[PBEsol on r2SCAN geometries] an extra Sn atom in amorphous Si4O5N2, mean over cells' lowest sites (remark: not checked against measurements; a learned potential made the glass; charge or spin leaves the guest in some cells): transition level above valence band (+2/+1) = 1.54 eV, transition level above valence band (+1/0) = 1.68 eV
[transition-state theory on RPBE with r2SCAN+rVV10's prefactor] aluminum adatom on tungsten (100) (remark: the same calculation in r2SCAN+rVV10 missed its lab check on barriers; the prefactor is assumed, and may be tenfold off): rate per path of exchange with a surface atom (25 °C) = 3.3e-17 s⁻¹, rate per path of exchange with a surface atom (100 °C) = 2.7e-11 s⁻¹, rate per path of exchange with a surface atom (250 °C) = 0.00015 s⁻¹, rate per path of exchange with a surface atom (400 °C) = 0.81 s⁻¹
[r²SCAN] cubic yttrium oxide (space group Ia-3), nitrogen-vacancy pair (NO–VO), charge 0, C1 symmetry, atom: the defect's N, with 4 Y as neighbours: single-atom (Einstein) wavenumber (stiffest axis, with all other atoms held) = 588 cm-1, single-atom (Einstein) wavenumber (middle axis, with all other atoms held) = 460 cm-1, single-atom (Einstein) wavenumber (softest axis, with all other atoms held) = 449 cm-1
[r2SCAN+rVV10] bilayer of SnSSe (S-Sn-Se from the bottom) sliding from AbC AcB to AbC BaC stacking, stacking listed bottom to top, anions in uppercase: lattice constant (fixed at the lone layer's) = 3.736 Å
[HSE06 on r2SCAN geometries] 2H-CdS (P6₃mc) with Cl substituting for 2.78% of the S, 5.5×10²⁰ cm⁻³, neutral dopants in a periodic supercell, lattice constants fixed at the undoped r2SCAN+rVV10 values, without SOC (remark: this method missed its lab check): Fermi level above the valence band edge = 3.087 eV, rise of the absorption edge = 1.024 eV, optical effective mass of the electrons = 0.357 m_e, unscreened plasma energy = 1.46 eV
[r²SCAN] non-crystalline In–Ga–Zn oxide with [In]:[Ga]:[Zn] = 10:1:1, O atom (bonded to 3 In; 2.71 Å from the defect) at an O vacancy holding one H (charge -1; as H on metal; the missing O was bonded to 3 In; nearest metals In at 1.8 Å, In at 2.2 Å, In at 2.2 Å, In at 2.9 Å and In at 3.6 Å) (remark: such values missed their lab check; a learned potential made the glass; it may ionize in a larger cell; metals trap two of the electrons, and in HSE06 such forms are almost never as stable as charge +1): quadrupole coupling C_Q of ¹⁷O = 5.41 MHz, field-gradient asymmetry η = 0.70
[r2SCAN+rVV10] Si(100)-(2×1), with one H on each dimer atom, etch step (*Si)2(*SiH)SiH + F2(g) → (*Si)2SiHF + *SiHF (F2 breaking the Si-Si dimer bond; biaxially strained by +2%), 1.23 nm² cell: change in the cell's outward dipole (after the step, with any gaseous product gone, from the surface before the step) = -0.21 e Å
[HSE06] w-aluminum nitride, boron-silicon pair (BAl–SiAl), charge 0, spin 1/2, about C1 symmetry, nucleus: Si with 4 N at 1.69 to 1.80 Å, part of the defect, 3.78 Å from the atom with the most spin (remark: the isotropic part lacks core polarization): isotropic ²⁹Si hyperfine coupling a = 0.21 MHz, axial ²⁹Si hyperfine coupling b (A∥ = a + 2b) = -0.15 MHz
[r2SCAN on HSE06 geometries] 4H-SiC (space group P63mc), Mg on Si's site next to P on C's site, 4H polytype, charge 0, spin 1/2, on the quasi-cubic site of C and the quasi-cubic site of Si, about Cs symmetry, nucleus: C with 3 Si at 1.85 to 1.88 Å and 1 Mg at 2.13 Å, with the most spin (remark: in a test radical the isotropic part was over 25% off the all-electron value): isotropic ¹³C hyperfine coupling a = 81.6 MHz, axial ¹³C hyperfine coupling b (A∥ = a + 2b) = 49.6 MHz
[RPBE//r2SCAN+rVV10] bare Ta(110), reaction SiH2Cl2 → SiH2Cl* + Cl* (dissociative adsorption), 1.23 nm² cell (remark: not checked against measurements): reaction energy (from the separated reactants to the product, at the best site found) = -2.65 eV
[rev-vdW-DF2] the reaction cyclo[CCHCH(O)CHCH]* → CHCCHCHCHO* on Pt(111) (remark: this method missed its lab check): activation barrier from the adsorbed reactant = 0.82 eV
[r2SCAN+rVV10] TDMAZ precursor adsorbed on clean Pd(111), intact molecule, surface coverage 0.95 nm^-2: shortest bond from adsorbate Zr to surface Pd = 2.76 Å, shortest bond from adsorbate N to surface Pd = 2.08 Å, largest change in Zr-N bond length on adsorption = 0.302 Å, largest change in C-N bond length on adsorption = 0.020 Å
[RPBE on r2SCAN geometries] TiSi (space group Pnma), Sn on Si's site (remark: not checked against measurements): solution energy (against bulk Sn and bulk Si) = 1.95 eV
[r2SCAN + one-dimensional multiphonon theory with HSE06 coupling] cassiterite (tin dioxide), tin vacancy (VSn), spin-polarized, total moment 1 μB at charge state -1 and 2 μB at charge state -2, not the lowest-energy structure but a metastable one at charge state -1 (remark: may be a broken-symmetry spin state; one charge is never the lowest (negative U); from an extrapolated curve; other routes probably dominate; such values missed their lab check badly, and real capture can be far faster): direct multiphonon capture cross-section at 300 K (hole capture at charge -2) = 2e-16 cm²
[HSE06 on r2SCAN geometries] amorphous Ga-Zn-O with Ga:Zn = 2:1, Ga atom (bonded to 4 O; 3.91 Å from the defect) at an O vacancy (charge 0; the missing O was bonded to 2 Ga and 1 Zn; nearest metals Ga at 1.7 Å, Zn at 1.7 Å, Ga at 2.4 Å, Ga at 3.2 Å and Ga at 3.5 Å) (remark: such values missed their lab check; a learned potential made the glass): quadrupole coupling C_Q of ⁷¹Ga = 25.0 MHz
[ωB97M-V/C-PCM//B3LYP-D4] reaction Si(OH)F2-OSiH3 + HF + H3PO4 (aq, Si-O cleavage, SiO2 cluster model), associative reaction path, 1 M etchant as a preformed complex, 3 added explicit waters (remark: this method missed its lab check): log10 of the Eyring rate per bond in s⁻¹ (25 °C, 1 mol/L of preassociated etchant) = 2.8
[PBEsol ΔSCF on r2SCAN+rVV10 geometries] Ir(111), with a quarter layer of O in fcc hollows (2×2), C atom (bonded to O and Co; one of 4 alike) of intact adsorbed dicobalt hexacarbonyl tert-butylacetylene, coverage 0.98 per nm² (remark: not checked against measurements; at best metastable, as a reacted form is lower; a charge-transfer final state, so the main line may lie higher): core-level C 1s binding-energy shift (relative to C bonded to O and Co in gaseous CCTBA, a mean over 6 such atoms, after adding the adsorbate-free surface's work function) = -1.05 eV
[ωB97X-D3(BJ)] gas-phase ligand exchange SiH(N(CH3)2)3 + SiH2Cl2 → SiHCl(N(CH3)2)2 + SiH2ClN(CH3)2: Si-N distance (reacting bond in the first reactant) = 1.72 Å, Si-N Mayer bond order (reacting bond in the first reactant) = 1.14, Hirshfeld charge on the Si in the first reactant = 0.41 e, Si-Cl distance (reacting bond in the second reactant) = 2.04 Å, Si-Cl Mayer bond order (reacting bond in the second reactant) = 1.18, Hirshfeld charge on the Si in the second reactant = 0.35 e
[RPBE//rev-vdW-DF2] SiH3N(CH3)2* → N(CH3)2* + SiH3* on Mo-precovered, Si-terminated Mo3Si(110) (17.7 Mo/nm²), surface cell area 1.35 nm² (remark: further bonds break past the saddle): energy of the transition state relative to the gas-phase reactant = -2.25 eV, energy of the transition state less that on the clean surface, both relative to the gas = -2.74 eV
[r2SCAN+rVV10 with HSE06 band edges] Ge4SeS3 (space group P-1), Si on Se's site, an ordered alloy, in the growth that favours it most, with chemical potentials relative to the elements of -1.06 eV for Si and -0.48 eV for Se (remark: not checked against measurements): formation energy with Fermi level at valence band top (charge +4) = 2.56 eV, formation energy with Fermi level at valence band top (charge +3) = 2.92 eV, formation energy with Fermi level at valence band top (charge +2) = 2.68 eV, formation energy with Fermi level at valence band top (charge +1) = 2.87 eV, formation energy with Fermi level at valence band top (charge 0) = 3.19 eV, formation energy with Fermi level at valence band top (charge -2) = 4.43 eV
[LAK on r2SCAN geometries] SiGe (F-43m) with a substitutional zinc concentration of 1.5×10²¹ cm⁻³ (6.25% of the germanium sublattice), chemically ordered alloy, periodic neutral impurities, r2SCAN lattice of the undoped host, spin-orbit coupling neglected (remark: not checked against measurements): shift of the valence band edge on doping (aligned at the host's cores) = 0.403 eV, spectral weight kept by the valence band edge = 84 %, share of the valence band edge on Zn = 9.1 %, shift of the conduction band edge on doping (aligned at the host's cores) = 0.174 eV, spectral weight kept by the conduction band edge = 97 %, share of the conduction band edge on Zn = 2.0 %
[r2SCAN with half a core hole] amorphous Ga-Zn-O with Ga:Zn = 5:1, O atom (neighbours Ga at 1.84 Å (which has 4 O), Zn at 2.04 Å (3 O), Zn at 2.06 Å (4 O), Zn at 2.10 Å (5 O); 2.65 Å from the defect) at an O vacancy (charge 0; the missing O was bonded to 1 Ga and 2 Zn; nearest metals Ga at 1.5 Å, Zn at 1.6 Å, Zn at 2.5 Å, Ga at 3.2 Å and Ga at 3.5 Å), convolved with a 1 eV broadening function, energies calibrated on the observed peak of ZnO (remark: not checked against measurements; a learned potential made the glass): peak cross-section of the O K-edge absorption (1st of 4 peaks) = 1.18 Mb, peak cross-section of the O K-edge absorption (2nd of 4 peaks) = 1.01 Mb, peak cross-section of the O K-edge absorption (3rd of 4 peaks) = 0.83 Mb, peak cross-section of the O K-edge absorption (4th of 4 peaks) = 0.40 Mb
[HSE06] V_Ga near the Al2SiO5/(0001)-oriented GaN interface, 1.5 Å deep in GaN from interface 2, the N-polar (000-1) face of GaN in contact with Al2SiO5, 4-fold N coordinated (remark: one site in one model; not converged with the cell's size; this method missed its lab check): transition level above valence band of GaN (-2/-3) = 2.98 eV, transition level below conduction band of GaN (-2/-3) = 0.23 eV, transition level above valence band of amorphous Al2SiO5 (-2/-3) = 3.93 eV, transition level below conduction band of amorphous Al2SiO5 (-2/-3) = 1.79 eV
[harmonic transition-state theory on r2SCAN+rVV10//rev-vdW-DF2] Al(CH3CH(CH2)CH3)Cl_ads → Al(CH3CH(CH2)CH3)_ads + Cl_ads on NiAl(100) (Al termination) (remark: the same calculation in rev-vdW-DF2 missed its lab check on barriers): log10 of the forward rate constant in s⁻¹ (200 °C) = 10.9, log10 of the forward rate constant in s⁻¹ (300 °C) = 11.2, log10 of the forward rate constant in s⁻¹ (400 °C) = 11.4, log10 of the backward rate constant in s⁻¹ (300 °C, per site at unit coverages) = 6.1